DFT results

[LAK on r2SCAN geometries] underdense amorphous InGaZnO₄ of density 5.24 g/cm³, H atom (of a hydroxyl; nearest O at 0.971 and 2.15 Å; its O has Zn at 2.03 Å (which has 4 O), Zn at 2.11 Å (4 O), Zn at 2.12 Å (4 O)) at interstitial H (charge +1; as a hydroxyl; nearest metals Zn at 2.5 Å, Zn at 2.6 Å, Zn at 2.6 Å, In at 2.7 Å and In at 3.2 Å) (remark: such values missed their lab check, which had only other elements; a learned potential made the glass; includes a lasting rearrangement of the glass): quadrupole coupling C_Q of ²H = 0.282 MHz, field-gradient asymmetry η = 0.03
[HSE06-D3(BJ)//r2SCAN+rVV10] amorphous TiO₂ with 4.1 OH/nm², reaction [C6H6N]* + TiCl4 → Cl* + [C6H6N]TiCl3 at a full inhibitor layer of aniline (bound by aniline + OH* → C6H6N* + H2O; 2.7 per nm²), less one molecule per cell,, cell footprint 1.46 nm² (remark: not checked against measurements; one patch of a glass that a learned potential made): reaction energy (from the separated reactants to the separated products) = 0.03 eV
[transition-state theory on rev-vdW-DF2//r2SCAN+rVV10] clean Cu(111), RuO4 adsorbed on a full inhibitor layer of benzenethiol (bound by PhSH → C6H5S* + ½ H2; 5.4 per nm²), 1.48 nm² supercell, gas pressure 10 Pa (remark: not checked against measurements; the adsorbed precursor is ionized, so this holds only at about one per cell; with estimated vibrations): log10 of the equilibrium fractional coverage by the intact molecule, ignoring reactions (250 °C) = -4.5
[PBEsol ΔSCF on r2SCAN geometries] 2H-tungsten diselenide, O(Se)-P(Se), 2H polytype, at the measured lattice, charge -1, atom: W with 1 O at 2.07 Å, 1 P at 2.44 Å and 4 Se at 2.52 to 2.56 Å, 2.1 Å from the defect (remark: such values missed their lab check, which had only other elements): core-level W 4f binding-energy shift (relative to the perfect crystal) = -0.31 eV
[HSE06 (partly with r2SCAN force constants) + T-matrix and Boltzmann transport] indium(III) phosphide, Pb(In) defect, charge state +1, free-carrier scattering neglected, defect concentration 1 × 10²⁰ cm⁻³ (remark: the same calculation in r2SCAN missed its lab check on dopants that give free carriers; the defect's scattering is probably a little low): lattice thermal conductivity at 300 K (with only the defect's force-constant change) = 62.2 W/(m K)
[ωB97M-V//ωB97X-D3(BJ)] gaseous WCl5(OH2), name: aquapentachlorotungsten (remark: not checked against measurements): vertical electron affinity = 3.20 eV, adiabatic electron affinity = 3.53 eV, anion vertical detachment energy = 3.82 eV
[ωB97X-D3(BJ)] gaseous Fe(CO)3(OH2)⁻, doublet, in loosely held pieces, anion of: aquatricarbonyliron (remark: a ground state's spin is unsure): Hirshfeld charge on the Fe atom = -0.14 e, Hirshfeld spin population on the Fe atom = 1.29
[DFT-r2SCAN] TaC (Fm-3m), slip by 1/2[1-10] on (110): slip vector length = 3.155 Å